formula; space group; method; result
K1 O22 P2 W6; Pm, monoclinic; r2SCAN+U; "mean Bader basin volume (K) 18.8 Å³; mean Bader basin volume (W) 9.2 Å³; mean Bader basin volume (P) 2.7 Å³; mean Bader basin volume (O) 15.0 Å³"
Ac1 Al1 H6; R-3m, rhombohedral; r2SCAN; "electrons per atom (filled shells, Ac 6d) 1.8; band centre from the valence band top (filled shells, Ac 6d) -2.60 eV; electrons per atom (filled shells, Ac 5f) 0.5; band centre from the valence band top (filled shells, Ac 5f) -1.69 eV; electrons per atom (filled shells, Al 3p) 1.8; band centre from the valence band top (filled shells, Al 3p) -2.99 eV"
Cd1 I1 In1 O6; P-31c, trigonal; r2SCAN shifted to the HSE06 gap; "refractive index at long wavelengths 1.93; electronic permittivity 3.74; refractive index at 589 nm 1.98; birefringence at long wavelengths 0.049; birefringence at 589 nm 0.045; Abbe number 28"
Ag1 Zn11 Zr1; C2/m, monoclinic; r2SCAN; "elastic constant (C44) 81.3 GPa; elastic constant (C55) 67.5 GPa; elastic constant (C66) 66.1 GPa; elastic constant (C15) 1.6 GPa; elastic constant (C25) -0.7 GPa; elastic constant (C35) 2.2 GPa"
La3Cu6Ga5; Immm; r2SCAN; "absorption of a small sphere in water (400 to 700 nm) 17 μm²/μm³; absorption of a small sphere in water (700 to 1350 nm) 5.6 μm²/μm³"
YHf3Pd12; P4/mmm; r2SCAN; "colour CIELAB (L*) 82; colour CIELAB (a*) -2; colour CIELAB (b*) -3; colour CIELAB (C*) 4"
Sr3Ca2Au; Immm; r2SCAN; "permittivity at 633 nm (ε1) -7.9; permittivity at 633 nm (ε2) 4.6"
Ce1 O10 Pu4; I4/mmm, tetragonal; r2SCAN shifted to the HSE06 gap; "onset of direct absorption at 1 per μm 2.91 eV; theoretical onset above band gap 0.28 eV; onset of direct absorption at 10 per μm 3.20 eV; direct absorption at 589 nm 0.00 per μm; efficiency of an ideal solar cell 0.5 μm thick by direct absorption 5.5 %"
Cd1 Mg1 Te2; Pm, monoclinic; r2SCAN; r2SCAN gap without the coupling 1.76 eV
Bi1 Mn2 O6 Tl1; R3, rhombohedral; r2SCAN+U shifted to the HSE06 gap; "refractive index at 589 nm (across c) 1.57; refractive index at 589 nm (along c) 1.34"
As1 Ca1 Pd1; P63/mmc, hexagonal; r2SCAN; "wavelength (dip in reflectance) 670 nm; reflectance (dip in reflectance) 31 %"
Sc12InAl3; P4/mmm; r2SCAN; site moments (In) -0.07 μB
Al2 Au6 Cr1; Fmmm, orthorhombic; r2SCAN; "plasma frequency 4.83 eV; rms Fermi velocity 7.81 ×10⁵ m/s; resistivity times mean free path 17.3 ×10⁻¹⁶ Ω m²; lowest plasma frequency 3.49 eV; highest plasma frequency 6.11 eV; resistivity times mean free path along best axis 11.4 ×10⁻¹⁶ Ω m²"
O3 Ti1 Zn1; P-1, triclinic; r2SCAN; "elastic constant (C44) 22.5 GPa; elastic constant (C55) 26.2 GPa; elastic constant (C66) 26.8 GPa; elastic constant (C14) -11.3 GPa; elastic constant (C15) -17.0 GPa; elastic constant (C16) 17.9 GPa"
C3H3O3F4; C2/c; r2SCAN+rVV10 shifted to the HSE06 gap; "refractive index at long wavelengths 1.47; electronic permittivity 2.16; refractive index at 589 nm 1.48; birefringence at long wavelengths 0.026; birefringence at 589 nm 0.025; Abbe number 77"
CsCu2Mn3Te6; C2/m; r2SCAN+rVV10; "mean Bader basin volume (Cs) 37.2 Å³; mean Bader basin volume (Cu) 14.7 Å³; mean Bader basin volume (Mn) 12.9 Å³; mean Bader basin volume (Te) 36.1 Å³"
Eu1 H6 O16 S4; P-1, triclinic; r2SCAN+rVV10 shifted to the HSE06 gap; "onset of direct absorption at 1 per μm 4.74 eV; theoretical onset above band gap 1.03 eV; onset of direct absorption at 10 per μm 10.77 eV; direct absorption at 589 nm 0.00 per μm; efficiency of an ideal solar cell 0.5 μm thick by direct absorption 0.0 %"
TiPd14Ag; P4/mmm; r2SCAN; volume 15.0 Å³ per atom
Al3Si2O7(OH)3; P-1; HSE06; "theoretical least direct gap 7.81 eV; theoretical band gap with spin-orbit coupling 7.67 eV"
Cu5 Ge1 Pd4; P-1, triclinic; r2SCAN; bulk modulus 169 GPa
DyAgGe; P-62m; r2SCAN; "permittivity at 633 nm (ε1) 8.7; permittivity at 633 nm (ε2) 18"
Cl1 N1 Zr1; R-3m, rhombohedral; r2SCAN+rVV10; "hole mass (in the ab plane) 1.2 m_e; hole mass (along c) 1.0 m_e"
Br1 O8 Pa1 S2; P-3m1, trigonal; r2SCAN; electron effective mass 5.00 electron masses
Cu6 Ga2 Zn1; C2/m, monoclinic; r2SCAN; "plasma frequency 8.23 eV; rms Fermi velocity 11.6 ×10⁵ m/s; resistivity times mean free path 8.63 ×10⁻¹⁶ Ω m²; lowest plasma frequency 7.42 eV; highest plasma frequency 8.82 eV; resistivity times mean free path along best axis 7.62 ×10⁻¹⁶ Ω m²"